Simulation summary

clean GaN(10-10), surface Ga atom (bonded to 3 N, and to C of the adsorbate; 0.2 Å above the adsorbate-free surface's top heavy atom) beside reacted SiHMe3 (split into C2H7Si (on N) and CH3 (on Ga)), coverage 1.01 per nm²
functional: r²SCAN+rVV10
remark: other products may be lower
shortest bond length Ga-N: 1.97 Å
longest bond length Ga-N: 2.04 Å
bond length Ga-C (to the adsorbate): 1.97 Å

unpassivated (110) face of rutile-structured GeO2, ordered monolayer of C6H6O (R-OH → RO* + H*, R = phenyl, H* on a surface anion), 4.2 molecules per nm², 3 per cell
functional: r²SCAN+rVV10 on rev-vdW-DF2 geometries
remark: this kind of calculation missed its lab check; sensitive to the slab's thickness; such changes were mostly too negative; protons moved, so the layer isn't quite the equation's product
change in work function on coating (the step in the vacuum level, with no band bending): -1.61 eV

amorphous oxide of In and Ga in the atomic ratio 2:1, O atom (of a hydroxyl; neighbours In at 2.09 Å (which has 7 O), In at 2.19 Å (6 O), In at 2.36 Å (6 O); H at 1.006 Å; 1.01 Å from the defect) at interstitial H (charge +1; as a hydroxyl; nearest metals In at 2.3 Å, In at 2.5 Å, In at 2.8 Å, In at 2.8 Å and In at 2.8 Å), 1 eV broadening, energy scale calibrated to ZnO's measured peak
functional: r²SCAN with a full core hole
remark: such values missed their lab check; a learned potential made the glass
onset of the O K-edge absorption (where the cross-section reaches 0.25 Mb): 533.18 eV
centroid of the O K-edge absorption (over 528 to 548 eV): 539.76 eV
peak energy of the O K-edge absorption (1st of 3 peaks): 534.5 eV
peak energy of the O K-edge absorption (2nd of 3 peaks): 539.1 eV
peak energy of the O K-edge absorption (3rd of 3 peaks): 540.7 eV

HCOOH* → HCOO* + H* on Rh(111) already carrying 9.9 × 10¹⁴ F adatoms/cm², 1.01 nm² cell
functional: optB88-vdW//rev-vdW-DF2
remark: the same calculation in rev-vdW-DF2 missed its lab check on clean surfaces' barriers; the barrier may be too high, as the path starts above the reactants' lowest state
activation barrier from the adsorbed reactant: 1.59 eV
reverse activation barrier from the separately adsorbed products: 1.05 eV

intermediate of the gas-phase reaction Ru(cyclo[CHCHCHCHN])(EtCp) + Si(NH2)4 → Ru(cyclo[CHCHCHCHN])(NH2) + Si(NH2)3(cyclo[C(CH2CH3)CHCHCHCH]), singlet, with both the old and the new bonds; second reactant: a molecular model of an amino group; surface modeled: silicon nitride
functional: PW6B95-D3(BJ)//ωB97X-D3(BJ)
remark: not checked against measurements
enthalpy at 298 K relative to the separated reactants: 207.1 kJ/mol

rhodium interstitial in amorphous Si2N2O, charge +1, Fermi level at mid-gap, mean over cells' lowest sites
functional: PBEsol on r²SCAN geometries
remark: not checked against measurements; a learned potential made the glass; the guest binds to a flaw of the glass in some cells; this method may prefer other sites
solution energy (against bulk Rh): 3.22 eV
solution energy (against a free Rh atom): -3.45 eV

C (No. 227), Be at a substitutional site complexed with Al at a substitutional site, in its lowest form at each charge
functional: r2SCAN meta-GGA
relaxation volume (charge +1, Fermi level at the valence band top): 9.5 Å³
relaxation volume (charge +1, Fermi level at the conduction band bottom): 10.3 Å³
slope of the formation energy with tensile biaxial strain in the (001) plane (charge +1, Fermi level at the valence band top): -478 meV/%
slope of the formation energy with tensile strain under uniaxial stress along [110] (charge +1, Fermi level at the valence band top, minimum over orientations): -318 meV/%
slope of the formation energy with tensile strain under uniaxial stress along [110] (charge +1, Fermi level at the valence band top, maximum over orientations): -154 meV/%

2H-phase MoSe2 (P63/mmc) with 1% O-for-Se substitution (dopant concentration 3.2×10²⁰ cm⁻³), bulk layered crystal, periodic array of neutral dopants, at the undoped r2SCAN+rVV10 lattice, site symmetry 3m
functional: r²SCAN+rVV10
remark: not checked against measurements
mean nearest-neighbor distance of O: 2.066 Å
displacement of O from the lattice site: 0.69 Å
mean nearest-neighbor distance of the replaced atom in the undoped host: 2.530 Å

Ta (No. 229), randomly distributed Ru_Ta substitutional defects, 6.0 per 100 lattice sites
functional: DFT (PBEsol)
root-mean-square displacement of the atoms from their lattice sites: 0.05 Å
largest principal strain against the perfect crystal at equal volume (in any cell, uncertain by up to 2 points): 0.3 %

hexagonal La2O3 (No. 164), Y-on-La substitution complexed with a Hf-on-La substitution, in its lowest form at each charge
functional: HSE06 hybrid DFT
remark: the supercell may bias an open shell's anisotropy; not checked against measurements
transition level above the valence band top at a hydrostatic volume change of -1.5% (0/-1): 4.933 eV
transition level above the valence band top at a hydrostatic volume change of +1.5% (0/-1): 4.850 eV
transition level above the valence band top at -2% biaxial strain in the (001) plane (0/-1): 4.986 eV
transition level above the valence band top at -1% strain under uniaxial stress along [100] in the most favourable orientation (0/-1): 4.867 eV
transition level above the valence band top at +1% strain under uniaxial stress along [100] in the most favourable orientation (0/-1): 4.855 eV

ordered Ga0.75Al0.25P (No. 215), Ag-on-Al substitution, an ordered alloy
functional: DD-RSH-CAM
remark: not converged with the cell's size; less sure for a partly filled d or f shell; a charge may not be stable
transition level above valence band (+1/0): 0.11 eV
transition level below conduction band (+1/0): 2.27 eV

amorphous oxide of In and Ga in the atomic ratio 3:1, In atom (bonded to 6 O; 3.90 Å from the defect) at interstitial H (charge -1; as a hydroxyl; nearest metals In at 2.6 Å, In at 2.6 Å, In at 2.9 Å, In at 3.2 Å and In at 3.5 Å)
functional: LAK on r²SCAN geometries
remark: such values missed their lab check, which had only other elements; a learned potential made the glass; metals trap two of the electrons, and in HSE06 such forms are almost never as stable as charge +1
quadrupole coupling C_Q of ¹¹⁵In: 216 MHz

β-Si3N4(0001) surface with 6.0 NH2 groups and 6.0 NH groups per nm², etch step (*N)2(*NH)HfF + HF(g) + H2O(g) → (*N)2HfF2···*NH2 + H2O(g) (HF adding across the Hf-N back bond (to *NH), with H2O as the proton's relay; Hf in place of the reacting Si atom; the site also has a dative bond to *NH), 1.50 nm² cell
functional: HSE06-D3(BJ)//r²SCAN+rVV10
remark: not checked against measurements
co-adsorption energy of both molecules before reaction (negative if bound): -1.39 eV

HCHO* → CH2* + O* on Ru(0001) already carrying 5.9 × 10¹⁴ Cl adatoms/cm², 1.02 nm² cell
functional: RPBE//rev-vdW-DF2
activation barrier from the adsorbed reactant: 1.06 eV
reverse activation barrier from the separately adsorbed products: 1.88 eV
energy of the transition state less that on the clean surface, both relative to the gas: 0.83 eV

acid dissociation [Ni(C2H3N3)2(H2O)4]²⁺ ⇌ [Ni(C2H2N3)(C2H3N3)(H2O)4]⁺ + H⁺ in water, ligand, in any protonation state: 1,2,4-triazole
functional: ωB97M-V/C-PCM//B3LYP-D4 with no outer waters and a literature proton hydration energy
remark: the same calculation in ωB97M-V/SMD missed its lab check
pKa at 25 °C: 4.2

regular Hf–O bond near the HfO2/Ge(001) interface, 1.8 Å into the amorphous HfO2 from interface 1, the upper (001) face of Ge against HfO2, total charge 0, reaction: among the atoms of Hf-O + H2O, a step that breaks Ge-Ge, O-Hf, O-Hf, Hf-O and O-H and forms Ge-O, Hf-O, Hf-O and O-H
functional: RPBE + transition-state theory with a kT/h prefactor
remark: one path at one site in one model; a more direct path may be much lower; an end point may not be fully relaxed; the path dips below its start; r2SCAN's zero-point terms may not suit the hybrids; not checked against measurements
log10 of the zero-point-corrected forward rate per second (at 125 °C): -6.6
log10 of the zero-point-corrected forward rate per second (at 400 °C): 1.6

bare wurtzite ZnO(10-10), ordered monolayer of the sulfonic acid C8H18O3S (R-SO3H → RSO3* + H*, R = octyl, H* on a surface anion), 2.39 molecules per nm², 2 per cell
functional: BEEF-vdW on rev-vdW-DF2 geometries
remark: this kind of calculation missed its lab check; such changes were mostly too negative
change in work function on coating (the step in the vacuum level, with no band bending): 0.34 eV

β-ZrF4(-111), reaction Zr* + 4 F* + 4 HBr(g) → Zr vacancy + ZrBr4(g) + 4 HF(g) at a top Zr atom (originally bonded to 6 F), 1.80 nm² cell
functional: RPBE//r²SCAN+rVV10
remark: r2SCAN+rVV10 missed its lab check on which materials etch
overall reaction energy per atom removed: 1.46 eV

a shorted capacitor of wurtzite Al0.67Sc0.33N (0001) between Si-ended NiSi2(111) electrodes, 8 cation planes thick, ordered alloy with zigzag chains of the rarer cation, fluorite-type NiSi2 strained to fit the film, abrupt single-domain model, polarized from bottom to top, with one N vacancy in the outermost layer at the top interface, one per 83 Å², neutral cell
functional: PBEsol on r²SCAN+rVV10 geometries
remark: not checked against measurements; includes a slide or shear of the stack
vacancy formation energy (relative to N2 at 0 K, uncorrected): 3.29 eV

the reaction Mo(NH3)(PF3)3* → Mo(PF3)3* + NH3* on Mo/N-terminated β-Mo2N(001)
functional: rev-vdW-DF2
remark: this method missed its lab check
activation barrier from the adsorbed reactant: 0.01 eV

B at the Cu(111)/TaN(0001) coincidence interface with Ta-terminated WC-type TaN, one solute atom per 0.66 nm², matched at 4:3 surface cells, rotated by 30°, TaN strained by -0.6% and -0.6%
functional: DFT (PBEsol)
remark: the same calculation in r2SCAN missed its lab check; an idealized interface, with no sites tried inside the TaN; the conductor would break within itself first
Rice-Wang change in the work of separation per solute atom (negative if embrittling) (solute on the TaN fracture surface): 0.24 eV

Hf0.5Zr0.5O2, polar orthorhombic phase (Pca21), clamped to the polar phase's (011) plane at -3% biaxial strain, in its own lowest orientation, one quasi-random Hf16Zr16O64 cell
functional: HSE06 on r²SCAN+rVV10 geometries
remark: not checked against measurements
highest filled level relative to the polar Pca21 film's (aligned at the anions): 0.00 eV
lowest empty level relative to the polar Pca21 film's (aligned at the anions): 0.00 eV

amorphous oxide of Ga and Zn in the atomic ratio 2:1, Ga atom (bonded to 4 O; 3.58 Å from the defect) at an O vacancy holding two H (charge +2; as one H on metal and a hydroxyl; the missing O was bonded to 2 Ga and 1 Zn; nearest metals Zn at 1.7 Å, Ga at 1.8 Å, Ga at 3.1 Å, Ga at 3.3 Å and Ga at 3.3 Å)
functional: r2SCAN meta-GGA
remark: not checked against measurements; a learned potential made the glass; includes a lasting rearrangement of the glass; without the cell's charged background, about 0.2 eV higher per unit of positive charge; with the core hole its sign may differ
initial-state Ga 1s binding-energy shift (relative to its element's mean in the defect-free film): -0.26 eV
initial-state Ga 1s binding-energy shift (relative to the same atom without the defect): -0.16 eV

reaction Al(CH3)3* → Al(CH3)2* + CH3* on Al-terminated γ-TiAl(110) precovered with 8.8 Cl per nm², 1.37 nm² cell
functional: optB88-vdW//rev-vdW-DF2
remark: the same calculation in rev-vdW-DF2 missed its lab check on clean surfaces' barriers; the surface itself rearranges; the layer rearranges into a lower form than its reference; an adsorbed state may be short-lived; the layer has a lower arrangement that the search missed; counts from the reactant's rearranged layer; the search may have missed a lower arrangement of the layer; may include a further rebuilding of the surface; the layer is metastable
activation barrier from the adsorbed reactant: 0.47 eV

HfO2 (No. 29), O vacancy defect complexed with a Sr-on-Hf substitution, charge +1, spin 1/2, on the O site with 3 Hf at a mean 2.10 Å, about C1 symmetry, nucleus: Sr with 7 O at 2.30 to 2.72 Å, part of the defect, 2.67 Å from the atom with the most spin
functional: PBEsol on HSE06 geometries
remark: this charge is never the stable one; the electron may be partly the host's own
quadrupole coupling eQVzz/h of ⁸⁷Sr: -117 MHz
net spin on the atom (in its Voronoi cell): 0.008 electrons

α-cristobalite SiO2(101) with 4.9 single silanols per nm², reaction O-WCl4* + N2H4 → O-WCl3(NHNH2)* + HCl (co-reactant's ligand exchange; following O-H* + WCl5 → O-WCl4* + HCl; the grafted W is bonded to one O and one OH of the surface), 1.63 nm² cell
functional: r²SCAN+rVV10
remark: the saddle may be that of another motion
lower bound on the transition state's imaginary frequency: 314 cm-1

Pca2₁ Hf0.5Zr0.5O2 with 6.25% Pr on cation sites, compensated by vacancies on 1.56% of O sites, stress-free, one quasi-random Hf15Zr15Pr2O63 cell, uniform polarization reversal with oxygen crossing the cation planes, through Pbcm
functional: r2SCAN meta-GGA
remark: not checked against measurements
switching barrier: 147.4 meV per formula unit
energy of the reversed state relative to the start, with the dopants left in place: 5.5 meV per formula unit
spontaneous polarization (half the charge switched along c): 66.8 μC/cm²

ZrN (Fm-3m), Be on N's site
functional: r2SCAN meta-GGA
Bader charge of Be: -1.28 e
magnetic moment of Be: 0 μB
relaxation volume: 7.3 Å³
shortest Be-Zr distance: 2.34 Å

ordered Hf0.5Zr0.5O2 (No. 7), O vacancy defect complexed with a Sc-on-Hf substitution, on the O site with 2 Hf + 1 Zr neighbours at a mean 2.11 Å, net spin 0 μB at charge +1 and 1 μB at charge 0
functional: HISS
remark: the host also self-traps holes; such values missed their lab check
emission width at 0 K (hole capture at charge 0): 0.54 eV

Al,H-codoped t-HfO2 (P42/nmc) with 3.12% Al on the cation sublattice and 1.56% H on the anion sublattice, stress-free, one quasi-random Hf31AlO63H cell
functional: HSE06 hybrid DFT
remark: not checked against measurements; the tetragonal cell is distorted, and is tetragonal only on average
calculated band gap (counting any defect levels): 5.98 eV

Si0.5Ge0.5(100)-(2×1), with one F on each dimer atom, etch step F(g) → F (on the site's own Ge), with the surface's Ge-Si and Ge-F parted, and Si-F formed (the first reaction of F• near the Ge-Si back bond of (*Si)GeF3; once the site has reacted with 2 F2), at a site where one Ge atom starts bonded to F at 1.70, F at 1.75, F at 1.75, F at 2.28, Si at 2.37 Å, 1.22 nm² cell
functional: HSE06-D3(BJ)//r²SCAN+rVV10
remark: not checked against measurements; one random arrangement of the alloy
reaction energy (from the separated reactants to the product): -3.43 eV

InN (space group P6_3mc) doped with 4.5×10²⁰ cm⁻³ of Si replacing 1.39% of the In atoms, periodic array of neutral dopants, at the undoped r2SCAN lattice, no spin-orbit coupling
functional: TASK on r²SCAN geometries
remark: the same calculation in HSE06 missed its lab check
calculated change in the band gap (undoped host with as many electrons in jellium): -0.024 eV
rise of the absorption edge (undoped host with as many electrons in jellium): 1.263 eV
optical effective mass (undoped host with as many electrons in jellium): 0.307 m_e
unscreened plasma energy (undoped host with as many electrons in jellium): 1.41 eV